Task: estimate the PW91 result for Zn3MgO4 (Pm-3m, No. 221).
Answer: formation energy from the elements -1.7 eV atom⁻¹